Simulation summary

Calculations on Co2C (Pnnm, orthorhombic) (+2.4% biaxial strain parallel to (001)) with DFT-PBE yield a d_max from C to its first coordination shell of 1.937 angstrom and a (001) out-of-plane strain of -2.008 %.

Calculations on CaCO3 (Pnma, orthorhombic) (+1.6% biaxial strain parallel to (001)) with DFT-r2SCAN yield a d_max from C to its first coordination shell of 1.296 angstrom and a (001) out-of-plane strain of -2.511 %.

Calculations on Ta6NbC7 (Immm, orthorhombic) with DFT-r2SCAN yield a d_max from C to its first coordination shell of 2.248 angstrom.

With DFT-r2SCAN, we obtain for Ta4VCN4 (Cm, monoclinic) (-3% axial strain in the [001] direction) a d_max from C to its first coordination shell of 2.249 angstrom and a strain averaged over the two transverse directions of 0.780 %.

With DFT-PBEsol, we obtain for ZrTa2Mo3C6 (P2/m) (+2.4% biaxial strain in the (001) plane) a d_max from C to its first coordination shell of 2.300 angstrom and a (001) out-of-plane strain of -1.890 %.

Calculations on LiC (Immm) (+3% biaxial strain in the (010) plane) with DFT-PBEsol yield a d_max from C to its first coordination shell of 1.259 angstrom and a (010) out-of-plane strain of -0.402 %.

With DFT-PBEsol, we obtain for Ge3Si2C3 (Pm) (+0.8% biaxial strain in the (100) plane) a d_max from C to its first coordination shell of 2.047 angstrom and a (100) out-of-plane strain of -0.672 %.

Calculations on Ti3CN2 (C2/m) (-3% biaxial strain in the (001) plane) with DFT-PBEsol yield a d_max from C to its first coordination shell of 2.099 angstrom and a (001) out-of-plane strain of 1.888 %.